Simulation summary

[GGA-PBEsol] V2Ni3(001) surface in Cmcm, No. 63, 8.2 Å film (remark: doubtful): net magnetic moment μ = 0.02 μB/atom
[r²SCAN] Cu7Al6(10-11) surface in R-3m, No. 166, 12.4 Å film: γ_surf = 1.30 J m⁻²
[r²SCAN] Ag4SnSe5 in I4/m, No. 87, neutral antisite silver on the tin sublattice (AgSn), 40-atom cell: average outward displacement of the defect's nearest neighbors = -0.031 Å, largest atomic shift in the host crystal = 0.140 Å
[HSE] Sn7Ge2Si7 in P2, No. 3, neutral antisite tin on the germanium sublattice (SnGe), 32-atom cell, from the pure elements (remark: doubtful: it includes the strain energy of another functional's geometry): E_form = 0.04 eV
[HISS] In2GaP2As in P-3m1, No. 164, neutral phosphorus vacancy (VP), 24-atom cell: electronic DOS in a window of about ±0.4 eV centered on the Fermi energy = 0.264 states/eV per atom
[TM] SrAgO2 in P4/mmm, No. 123: electronic DOS in a window of about ±0.4 eV centered on the Fermi energy = 0.145 states/eV per atom
[HSEsol] MgAu7Al2(110) surface in I4/mmm, No. 139, 8.5 Å film: calculated electronic band gap = 0.00 eV
[r²SCAN] Mg8Ag6Sn(0001) surface in R-3, No. 148, 11.2 Å film: mean NN distance = 2.780 Å, separation of the film's two opposite outermost atomic planes = 9.383 Å, separation of the closest pair of atoms = 2.762 Å
[PET-MAD-S 1.6 (machine-learned potential)] RbBeCl3 in C2/m, F substituting for Cl (4-fold site), 1 in 18: substitution energy E_sub = -2.10 eV
[SevenNet-0 (machine-learned potential)] Pd3AuZn in C2/c: formation enthalpy = -0.29 eV atom⁻¹
[r²SCAN] CsCl-type CoGa, substitutional tantalum impurity at the cobalt site (TaCo), 1 in 16 (remark: doubtful: the cells may be in different spin or electronic states, so their differences needn't come from the stated change): substitution energy E_sub = 0.82 eV
[MACE-MPA-0 (machine-learned potential)] In7AlP4As4 in Pm, No. 6, neutral indium vacancy (VIn) (site 5 of 7), 32-atom cell, from the pure elements: E_form = 2.52 eV
[r²SCAN] Mn2Ge in P6_3/mmc, No. 194, substitutional arsenic impurity at the germanium site (AsGe), 25% As: electronic DOS in a window of about ±0.4 eV centered on the Fermi energy = 0.529 states/eV per atom, spin polarisation in the vicinity of the Fermi level = -16.78 %, total spin moment m_s of the cell = 26.15 μ_B, largest local magnetic moment (spin contribution) = 3.560 μ_B
[HISS] Ni3Au3InSn5 in P3m1, No. 156: electronic DOS in a window of about ±0.4 eV centered on the Fermi energy = 0.327 states/eV per atom
[HSE] Zr2TiAu(110) surface in P4/mmm, No. 123, 6.6 Å film: calculated electronic band gap = 0.00 eV
[r2SCAN+D3(BJ)-ATM] Sc3RhGa2(110) surface in P4/mmm, No. 123, 7.0 Å film: γ_surf = 1.60 J m⁻²
[HISS+SOC] ScAgTe2(10-10) surface in P-3m1, No. 164, 10.8 Å film (remark: doubtful: it includes the strain energy of another functional's geometry): γ_surf = 0.47 J m⁻²
[HSE] Cd5S3SeTe in Imm2, No. 44: calculated electronic band gap = 1.35 eV
[GGA-PBEsol] Y2Ir4CuP3 in P-4m2, No. 115, substitutional carbon impurity at the phosphorus site (CP) (4-fold site), 1 in 12: electronic DOS in a window of about ±0.4 eV centered on the Fermi energy = 0.327 states/eV per atom
[r2SCAN+rVV10] FrPbSb in C2/m, Bi substituting for Sb, 1 in 12: electronic DOS in a window of about ±0.4 eV centered on the Fermi energy = 0.186 states/eV per atom
[r²SCAN] TiTa3RuCo7 in R3m, No. 160, substitutional palladium impurity at the ruthenium site (PdRu), 1 in 4 (remark: doubtful): substitution energy E_sub = 0.57 eV
[DFT-LDA] CoMnS3 in P2_1/m, No. 11: electronic DOS in a window of about ±0.2 eV centered on the Fermi energy = 0.461 states/eV per atom, spin polarisation in the vicinity of the Fermi level = -22.32 %, largest local magnetic moment (spin contribution) = 2.520 μ_B
[r²SCAN] PdNiSb(110) surface in F-43m, No. 216, 4.1 Å film: WF = 4.69 eV
[AM05] ScBiS2(010) surface in C2/c, No. 15, 3.6 Å film (remark: doubtful): electronic DOS in a window of about ±0.4 eV centered on the Fermi energy = 0.392 states/eV per atom